DFT results

zinc-blende gallium arsenide, Ga_As–B_Ga pair, charge -1, spin 1/2, about Cs symmetry, nucleus: As with 4 Ga at 2.45 to 2.46 Å, 4.1 Å from the atom with the most spin, mean of 2 alike | DD-PBE0 on HSE06 geometries | Voronoi atomic spin population ρ 0.019 electrons
amorphous HfO2 with 6.7 OH per nm², surface O atom (bonded to Hf, and to Ge of the adsorbate; accepting an H bond from O; level with the adsorbate-free surface's top heavy atom) beside reacted GeCl4 (split into Cl3Ge (on O) and Cl (on Hf)), coverage 0.84 per nm² | r²SCAN ΔSCF on r²SCAN+rVV10 geometries (remark: its lab check passed, but had no case like this; one small patch, and a learned potential made the glass; other products may be lower) | O 1s binding energy (referenced to the vacuum level of the adsorbate-free surface, calibrated to one measured line) 535.83 eV | O 1s chemical shift referenced to the substrate's own O 1s line 1.48 eV | initial-state component of the O 1s binding energy shift with respect to the substrate line 0.99 eV | O 1s final-state shift vs. the substrate line 0.49 eV
amorphous In-Ga-Zn-O (In:Ga:Zn = 2:1:2), Zn atom (bonded to 4 O; 2.36 Å from the defect) at two interstitial H from a split H2 (charge 0; as one H on metal and a hydroxyl; the metals nearest to either H are In at 1.9 Å, Zn at 2.4 Å, Zn at 2.4 Å, Zn at 2.5 Å and Zn at 2.5 Å) | DFT-r2SCAN (remark: such values missed their lab check; a learned potential made the glass) | electric quadrupole interaction constant C_Q(⁶⁷Zn) -12.7 MHz | η_Q 0.32
aqueous cleavage of the Ge-O bond in Ge(GeH3)(OH)2-OGeH3 (cluster model of germanium's native oxide) by HF, 1 M etchant, 3 more waters treated explicitly, associative channel | PBE0-D3(BJ)/SMD//B3LYP-D4 (remark: this method missed its lab check; in ωB97M-V/SMD it lies below a neighboring minimum, so is no barrier from that side) | relative Gibbs energy of TS2 (2 H transfers, 25 °C, separated reactants = 0) 47.5 kJ mol⁻¹ | Gibbs free energy of TS3 (H transfer) relative to the separated reactants at 25 °C 46.0 kJ mol⁻¹
a-In-Zn-O (cation ratio In:Zn = 1:3), In atom (bonded to 4 O; 3.66 Å from the defect) at an O vacancy with one H 2.5 Å away (charge -1; as H on metal; the missing O was bonded to 1 In and 3 Zn; the metals nearest to the vacant site are Zn at 1.5 Å, Zn at 1.7 Å, In at 2.1 Å, Zn at 2.1 Å and Zn at 3.1 Å) | LAK on r²SCAN geometries (remark: such values missed their lab check, which had only other elements; a learned potential made the glass; it may ionize in a larger cell; metals trap two of the electrons, and in HSE06 such forms are almost never as stable as charge +1; the sign means little, as η is near 1) | quadrupole coupling constant C_Q of ¹¹⁵In -157 MHz
silanol-terminated SiO2 (α-cristobalite, (101) face) with 4.9 single ≡Si–OH sites per nm², O atom (in C12H21O5Ti; bonded to O and C; one of 2 alike) of the adsorbed product of the step O-Ti(C5Me5)(OMe)2* + O3 → O-Ti(OMe)2(C5Me5O3)* (earlier: Ti(C5Me5)(OMe)3 binds at O-H and loses OMe as MeOH), adsorbate coverage of 0.61 per nm² | HSE06 ΔSCF on r²SCAN+rVV10 geometries (remark: its lab check passed, but had no case like this; the product may have lower forms; less sure, as electrons probably drifted into a level that the hole pulls down) | O 1s binding energy (referenced to the vacuum level of the adsorbate-free surface, calibrated to one measured line) 538.97 eV | O 1s chemical shift referenced to the substrate's own O 1s line 1.02 eV
dissociation of adsorbed SiH2I2 into adsorbed SiH2I and I on CO-precovered Ni/Si-terminated NiSi(111) (8.6 CO/nm²), surface cell area 1.16 nm² | optB88-vdW//rev-vdW-DF2 (remark: the same calculation in rev-vdW-DF2 missed its lab check on clean surfaces' barriers; the surface itself rearranges; it may split as it lands; the layer rearranges into a higher form than its reference, and a lower one may exist) | reaction barrier measured from the adsorbed reactant 2.09 eV
amorphous In-Ga-Zn-O (In:Ga:Zn = 1:2:1), Ga atom (bonded to 4 O; 3.14 Å from the defect) at interstitial H (charge -1; as H on metal; nearest metals Ga at 1.6 Å, Zn at 2.2 Å, Zn at 2.6 Å, Ga at 3.1 Å and Ga at 3.2 Å) | DFT-r2SCAN (remark: such values missed their lab check; a learned potential made the glass; usually not the lowest form at this charge; includes a lasting rearrangement of the glass) | gallium-71 quadrupolar coupling C_Q 12.3 MHz | η_Q 0.89
a-Ga-Zn-O (cation ratio Ga:Zn = 1:1), O atom (bonded to 2 Ga and 1 Zn; 3.71 Å from the defect) at an O vacancy holding two H (charge 0; as two H on metals; the missing O was bonded to 2 Ga and 1 Zn; nearest metals Ga at 1.8 Å, Ga at 1.9 Å, Zn at 2.4 Å, Zn at 2.6 Å and Ga at 3.4 Å) | LAK on r²SCAN geometries (remark: such values missed their lab check; a learned potential made the glass; includes a lasting rearrangement of the glass) | ¹⁷O C_Q 5.31 MHz
bare hexagonal La2O3(0001) surface, Si atom (in ClH2Si; bonded to 2 H and Cl, and to O of the surface) of reacted SiH2Cl2 (split into ClH2Si (on La and O) and Cl (on La)), adsorbate coverage of 0.83 per nm² | PBEsol ΔSCF on r²SCAN+rVV10 geometries (remark: its lab check passed, but had no case like this; other products may be lower; a little less sure, as it converged slowly) | Si 2p3/2 binding energy (referenced to the vacuum level of the adsorbate-free surface, calibrated to one measured line) 106.31 eV
4H-silicon carbide (P63mc), Va_C–Ga_Si pair, lowest-energy configuration for each charge state | DD-r²SCAN (remark: not checked against measurements) | P_min (q = 0), lowest principal value of the elastic dipole tensor P_ij (P > 0 for expansion) -3.3 eV | second-largest principal component of the elastic dipole tensor for charge state 0 (positive if the defect expands the lattice) -1.4 eV | largest eigenvalue of the defect force-dipole tensor at charge 0 (positive when the defect expands the lattice) 13.3 eV
AlAs(110) surface without adsorbates, neutral Mg atom on Al's site, 1.36 nm² surface cell | r²SCAN+rVV10 | average Mg-host bond distance d_avg (surface atomic layer) 2.55 Å | mean Mg–host bond length with Mg one atomic layer below the topmost layer 2.59 Å | mean distance from Mg in the third atomic layer to its bonded host neighbours 2.57 Å | average Mg–host bond length in the fourth layer 2.56 Å | mean distance from magnesium in the sixth atomic layer to its bonded host neighbours 2.56 Å
clean (111) surface of copper, W atom (in ClO2W; bonded to 2 O and Cl, and to Cu of the surface) of reacted WO2Cl2 (split into ClO2W (on Cu) and Cl (on Cu)), adsorbate coverage of 1.14 per nm² | r²SCAN+rVV10 (remark: other products may be lower) | bond length d(W-O) 1.74 Å | bond length d(W-Cl) 2.25 Å | W(adsorbate)-Cu(surface) bond distance 2.45 Å | height z (z = 0 at the top heavy atom of the adsorbate-free surface) 2.2 Å
a Ge dangling bond (backed by two Ge and one O) near the interface of Al2O3 on Ge(001), 0.9 Å into the Ge from interface 1, the upper (001) face of Ge against Al2O3, total charge 0, reaction: Ge• + H2O → Ge-OH + H | DFT-r2SCAN (remark: one path at one site in one model; the released atom ends up bonded, not free; more than one step, with one saddle converged; only H's modes are counted; not checked against measurements) | change in forward barrier height due to zero-point energy, for hydrogen -0.200 eV | forward-barrier shift from zero-point motion with deuterium -0.142 eV | ZPE(transition state) − ZPE(final state) for hydrogen -0.062 eV | ZPVE correction to the reverse reaction barrier with D -0.044 eV | ΔZPE of reaction for H -0.138 eV | zero-point vibrational energy (ZPVE) correction to the energy of reaction, deuterium case -0.097 eV
amorphous In-Ga-Zn-O (In:Ga:Zn = 1:4:1), O atom (bonded to 2 Ga and 1 Zn; 3.97 Å from the defect) at interstitial H (charge +1; as a hydroxyl; nearest metals Ga at 2.3 Å, Zn at 2.4 Å, Zn at 2.4 Å, Ga at 2.7 Å and Ga at 3.0 Å) | DFT-r2SCAN (remark: such values missed their lab check; a learned potential made the glass; the sign means little, as η is near 1) | ¹⁷O C_Q 3.54 MHz | η_Q 0.91
gaseous Cr(CO)4(NMe3), name: tetracarbonyl(trimethylamine)chromium | ωB97M-V//ωB97X-D3(BJ) (remark: not checked against measurements) | EA_vert 0.65 eV | electron affinity (adiabatic) 0.98 eV | vertical detachment energy of the anion 1.40 eV